DFT results

| compound | space group | case | theory | remark | result |
|---|---|---|---|---|---|
| Σ3 (110)/(114)[1-10] asymmetric tilt grain boundary in fluorite CoSi2 | - | - | PBEsol | not checked against measurements; may include another fault beside the boundary; a lower structure may exist; may not be converged; may depend on the cell's size | work of separation 3.25 J/m² |
| CsCl-type RhAl(110) / CsCl-type IrAl(110) junction | - | listed from the bottom up, strained by up to 0.3%, close-packed rows parallel | PBEsol + Landauer transport | the same calculation in r2SCAN missed its lab check on sharp joins of pure metals; an idealized interface | specific resistance 1.52 fΩ m²; mean electron reflection probability (incident from the lower RhAl) 43.2 %; mean electron reflection probability (incident from the upper IrAl) 28.6 %; Landauer conductance per area 0.2362 ×10¹⁵ S/m² |
| the gas-phase dissociative ionization e⁻ + SiMe2(NHtBu) → SiMe2⁺ + NHtBu + 2 e⁻ | - | - | r2SCAN-D4//ωB97X-D3(BJ) | not checked against measurements | thermochemical threshold energy at 0 K 10.76 eV |
| ethylenediamine-assisted hydrolysis of the Si–N bond in the silicon nitride cluster model Si(OH)3-NH2 in aqueous solution | - | 3 further explicit waters, etchant at 1 mol/L, associative path | ωB97M-V/SMD//B3LYP-D4 | this method missed its lab check | Gibbs energy of the reactant complex relative to the separated reactants (25 °C) 7.4 kJ/mol; Gibbs energy of the first transition state relative to the separated reactants (Si-O forms and H transfer, 25 °C) 42.0 kJ/mol; Gibbs energy of the first intermediate relative to the separated reactants (adduct, 25 °C) 8.5 kJ/mol; Gibbs energy of the second intermediate relative to the separated reactants (adduct, 25 °C) -12.3 kJ/mol; Gibbs energy of the third transition state relative to the separated reactants (Si-N breaks, 25 °C) 3.0 kJ/mol; Gibbs energy of the product complex relative to the separated reactants (25 °C) -37.2 kJ/mol |
| amorphous In-Ga-Zn-O (In:Ga:Zn = 1:2:1) | - | O atom (bonded to 2 In and 1 Ga; 2.95 Å from the defect) at an O vacancy (charge +2; the missing O was bonded to 2 In and 1 Ga; nearest metals Ga at 2.0 Å, In at 2.0 Å, In at 2.9 Å, In at 3.4 Å and Ga at 3.5 Å) | r2SCAN | not checked against measurements; a learned potential made the glass; includes a lasting rearrangement of the glass; without the cell's charged background, about 0.2 eV higher per unit of positive charge; with the core hole its sign may differ | initial-state O 1s binding-energy shift (relative to its element's mean in the defect-free film) -0.14 eV; initial-state O 1s binding-energy shift (relative to the same atom without the defect) 0.16 eV |
| wz-CoO(0001) with 5.7 bridging OH nm⁻², as a model of the native oxide on cobalt | - | reaction MoO2Cl2 → MoO2Cl* + Cl*, 1.40 nm² cell | HSE06-D3(BJ)//r2SCAN+rVV10 | r2SCAN+rVV10 missed its lab check on barriers; includes a rearrangement of the surface; other bonds change too | activation barrier (from the adsorbed state) 0.52 eV |
| clean Cu2O(111) surface | - | ligand transfer O* + Hhfac → O-H* + hfac*, which hands hfac to a top Cu atom (originally bonded to 1 O), 1.24 nm² cell | r2SCAN+rVV10 | not checked against measurements | reaction energy (from the separated reactants to the product) -1.47 eV; reaction energy (from the separated reactants to the product, in the surface's lowest form found) -1.71 eV |
| amorphous In-Ga-Zn oxide (In:Ga:Zn = 5:1:3) | - | Zn atom (bonded to 4 O; 3.37 Å from the defect) at interstitial H (charge -1; as a hydroxyl; nearest metals Ga at 2.4 Å, Ga at 2.5 Å, In at 2.6 Å, Zn at 3.0 Å and In at 3.1 Å) | r2SCAN | such values missed their lab check; a learned potential made the glass; it may ionize in a larger cell; metals trap two of the electrons, and in HSE06 such forms are almost never as stable as charge +1; includes a lasting rearrangement of the glass | quadrupole coupling C_Q of ⁶⁷Zn 15.0 MHz; field-gradient asymmetry η 0.82 |
| Si(110), with one H on each top Si atom, after adsorbing 1.6 H per nm² | - | 1.25 nm² cell | RPBE//r2SCAN+rVV10 | a rebuilt layer, which a real surface needn't reach; r2SCAN+rVV10 missed its lab check on level shifts | shift of the vacuum level from the unmodified surface (against the potential deep in the slab) 0.06 eV |
| gaseous W(NtBu)2 | - | name: bis(tert-butylimido)tungsten | ωB97M-V//ωB97X-D3(BJ) | spin-contaminated | electronic energy of the triplet relative to the singlet 0.38 eV |
| gas-phase dissociative electron attachment e⁻ + GaMe3(NMe3) → GaMe2(NMe3)⁻ + CH3 | - | - | ωB97M-V//ωB97X-D3(BJ) | not checked against measurements | thermochemical threshold energy at 0 K 2.91 eV |
| clean (110) surface of tungsten | - | reaction MoF6 → MoF5* + F* at a full inhibitor layer of acetylacetone (enol) (bound by Hacac → C5H7O2* + ½ H2; 2.7 per nm²), less one molecule per cell,, 1.48 nm² cell, gas at 10 Pa | transition-state theory on optB88-vdW//r2SCAN+rVV10 | not checked against measurements; from a constrained structure, not a true saddle; with estimated vibrations | log10 of the net rate per site in s⁻¹, ignoring competing reactions (250 °C) 4.2; log10 of the net rate per site in s⁻¹, ignoring competing reactions (400 °C) 4.1; log10 of the net rate per site in s⁻¹, ignoring competing reactions (550 °C) 4.0 |
| amorphous In-Ga-Zn-O (In:Ga:Zn = 10:1:1) | - | In atom (with a share of the trapped electrons; neighbours O at 2.13, 2.15, 2.18 and 2.59 Å; nearest metal In at 2.91 Å; 4.44 Å from the defect) at interstitial H (charge -1; as a hydroxyl; nearest metals Ga at 2.4 Å, In at 2.4 Å, Zn at 2.6 Å, In at 2.8 Å and In at 3.1 Å) | LAK on r2SCAN geometries | such values missed their lab check, which had only other elements; a learned potential made the glass; metals trap two of the electrons, and in HSE06 such forms are almost never as stable as charge +1; includes a lasting rearrangement of the glass | quadrupole coupling C_Q of ¹¹⁵In -267 MHz; field-gradient asymmetry η 0.32 |
| LiRhIn2 | Fm-3m | r2SCAN structure | HSE06 + Boltzmann transport with a constant relaxation time | the same calculation in r2SCAN missed its lab check on Hall coefficients for a constant mean free path | ordinary weak-field Hall coefficient at 295 K (negative if electron-like) 1.09 ×10⁻¹⁰ m³/C |
| ruthenium aluminide (RuAl) | Pm-3m | freestanding [100]-oriented nanowire, 0.58 nm in diameter,, 6 atoms per repeat, as Al3Ru3 | r2SCAN | this method missed its lab check on elements' work functions; magnetic here, unlike the bulk, perhaps spuriously | work function 4.15 eV |
| gas-phase reaction Ge(OMe)4 + HF → GeF(OMe)3 + MeOH | - | - | PBE0-D3(BJ) | not checked against measurements; the barrier from the reactants' complex may be much higher | activation enthalpy at 298 K (one step, from separated reactants) 18.7 kJ/mol; activation entropy at 298 K and 1 bar (one step, from separated reactants) -153 J/(mol K) |
| gas-phase reaction Hf(CH3)2Cp2 + cyclo[OSiH2OSiH2] → Hf(OSiH2OSiH2CH3)(CH3)Cp2 | - | second reactant: a molecular model of a siloxane ring of two Si; surface modeled: silica | ωB97X-D3(BJ) | - | Hirshfeld charge on the Hf in the product 0.59 e; Hirshfeld charge on the Si at the reaction site in the product 0.41 e |
| zinc(II) oxide (ZnO) | P63mc | wurtzite structure, in shear on (0001) along [1-100], other stresses relaxed | r2SCAN | - | distance between the Zn-O neighbours that the load stretches most (at 17.5% shear strain) 1.993 Å; distance between the Zn-O neighbours that the load stretches most (at 21% shear strain) 2.001 Å; distance between the Zn-O neighbours that the load stretches most (at 24.5% shear strain) 2.011 Å; distance between the Zn-O neighbours that the load stretches most (at 28% shear strain) 2.024 Å; distance between the Zn-O neighbours that the load stretches most (at 31.5% shear strain) 2.044 Å; distance between the Zn-O neighbours that the load stretches most (at 35% shear strain) 2.079 Å |
| Ce-doped m-HfO2 (P21/c), 12.5 cat% Ce | - | clamped to the polar phase's (111) plane at 0% biaxial strain, in its own lowest orientation, one quasi-random Hf28Ce4O64 cell | r2SCAN+rVV10 | not checked against measurements; the monoclinic phase is strongly distorted | mean static permittivity (at fixed strain) 48.6; static permittivity normal to the film (at fixed strain, with its long axis at about 55° to the film's normal, its twofold axis at about 55° to the film's normal and the normal within its acute angle) 32.5; mean optical permittivity 4.86; lowest principal static permittivity (at fixed strain) 18.1; middle principal static permittivity (at fixed strain) 25.6; highest principal static permittivity (at fixed strain) 102.0 |
| product complex of the gas-phase abstraction Mo(PhEt)2 + OH → Mo(cyclo[C(CHCH3)CHCHCHCHCH])(PhEt) + H2O | - | doublet; PhEt: ethylbenzene | ωB97X-D3(BJ) | - | entropy at 298 K and 1 bar relative to the separated reactants -106.4 J/(mol K); total Hirshfeld charge on the first reactant's atoms 0.15 e; net spin population on the first reactant's atoms 1.00 |
| a-InGaZnO4 cooled at a rate of 270 × 10¹² K/s | - | In atom (bonded to 5 O; to 6 O without the defect; 2.29 Å from the defect) at an O vacancy (charge 0; the missing O was bonded to 2 In and 1 Zn; nearest metals Zn at 1.7 Å, In at 1.8 Å, In at 2.3 Å, Ga at 3.2 Å and Ga at 3.2 Å) | r2SCAN | such values missed their lab check, which had only other elements; a learned potential made the glass | quadrupole coupling C_Q of ¹¹⁵In 198 MHz; field-gradient asymmetry η 0.43 |
| amorphous TiO2 surface with an OH density of 4.1 nm⁻² | - | reaction [C2H5O]* + Ru(tmm)(CO)3 → [C2H5O]Ru(tmm)(CO)2* + CO (Ru(tmm)(CO)3 = tricarbonyl(trimethylenemethane)ruthenium) at a full inhibitor layer of ethanol (bound by EtOH + OH* → C2H5O* + H2O; 4.1 per nm²), less one molecule per cell,, 1.46 nm² cell, gas at 10 Pa | transition-state theory on ωB97M-V//r2SCAN+rVV10 | not checked against measurements; one patch of a glass that a learned potential made; with estimated vibrations | Arrhenius activation energy of desorption of the gaseous product (250 °C) 0.25 eV; log10 of the rate constant of desorption of the gaseous product in s⁻¹ (250 °C) 11.9 |
| gaseous SbH2(tBu)⁺ | - | doublet, cation of: (tert-butyl)dihydridoantimony | ωB97X-D3(BJ) | - | zero-point energy 3.668 eV |
| the gas-phase reaction MoCl4(thf)2 + SiH4 → MoHCl3(thf)2 + SiH3Cl | - | thf: tetrahydrofuran | ωB97M-V//PBE0-D3(BJ) | not checked against measurements | reaction enthalpy at 298 K 33.5 kJ/mol; Gibbs energy of reaction at 298 K and 1 bar 22 kJ/mol; Gibbs energy of reaction at 500 K and 1 bar 15 kJ/mol; Gibbs energy of reaction at 700 K and 1 bar 8 kJ/mol |
| SrNiGe | Pnma | r2SCAN structure, axes b < a < c | HSE06 | - | ballistic conductance per area (across the (111) plane) 0.231 ×10¹⁵ S/m² |
| amorphous Al2O3 with 7.2 OH per nm² | - | reaction O-H* + Mo(NtBu)2(NMe2)2 → O-Mo(NtBu)2(NMe2)* + HNMe2 (Mo(NtBu)2(NMe2)2 = bis(tert-butylimido)bis(dimethylamido)molybdenum) at a full inhibitor layer of aniline (bound by aniline + OH* → C6H6N* + H2O; 4.5 per nm²), 1.11 nm² cell, gas at 10 Pa | transition-state theory on ωB97M-V//r2SCAN+rVV10 | not checked against measurements; a surface atom is drawn up, over an unknown barrier; crowded by its periodic images; from a constrained structure, not a true saddle; one patch of a glass that a learned potential made; the final products' energy is unknown; the slab has a lower form; with estimated vibrations | log10 of the net rate per site in s⁻¹, ignoring competing reactions (150 °C) -114.3; log10 of the net rate per site in s⁻¹, ignoring competing reactions (250 °C) -93.5; log10 of the net rate per site in s⁻¹, ignoring competing reactions (350 °C) -79.4 |
| gas-phase dissociative ionization e⁻ + SnMe2I2 → SnMe2I⁺ + I + 2 e⁻ | - | - | PBE0-D3(BJ)//ωB97X-D3(BJ) | not checked against measurements | thermochemical threshold energy at 0 K 9.61 eV |
| the gas-phase reaction AsI → As + I | - | - | ωB97M(2)//PBE0-D3(BJ) | - | bond dissociation enthalpy at 298 K 197.0 kJ/mol |
| wurtzite beryllia | - | substitutional Cr on the Be site, charge -1, 5 unpaired electrons, no free-carrier scattering, averaged over directions | r2SCAN + T-matrix and Boltzmann transport | this method missed its lab check on dopants that give free carriers; the defect's scattering is probably a little low; leaves out scattering by the defect's spin or reorientation | lattice thermal conductivity at 300 K (1e17 defects/cm³) 353 W/(m K); lattice thermal conductivity at 300 K (1e18 defects/cm³) 345 W/(m K); lattice thermal conductivity at 300 K (1e19 defects/cm³) 295 W/(m K); lattice thermal conductivity at 300 K (1e20 defects/cm³) 147 W/(m K); lattice thermal conductivity at 300 K (1e21 defects/cm³) 40.0 W/(m K) |
| surface reaction SiCl2I_ads → SiClI_ads + Cl_ads on NiSi(111), Ni/Si termination | - | - | rev-vdW-DF2 | not checked against measurements; the surface itself rearranges; a bond is so stretched that an adsorbate may be little more than its pieces | reaction energy (each species adsorbed separately) -0.68 eV |
| silicon nitride (Si3N4) | P63/m | β-Si3N4-type structure, in shear on (10-10) along [-12-10], other stresses relaxed | r2SCAN | on a k-mesh that may miss the band edges | calculated band gap (at 17.5% shear strain) 3.78 eV; calculated band gap (at 21% shear strain) 3.34 eV; calculated band gap (at 24.5% shear strain) 2.90 eV; calculated band gap (at 26.2% shear strain) 2.69 eV; calculated band gap (at 26.7% shear strain) 2.64 eV |
| Al3Lu | Pm-3m | vacancies created by randomly removing Lu atoms, 5.8 per 100 lattice sites, or 23% of the Lu sites | PBEsol | - | root-mean-square displacement of the atoms from their lattice sites 0.10 Å; largest principal strain against the perfect crystal at equal volume (in any cell, uncertain by up to 2 points) 0.3 % |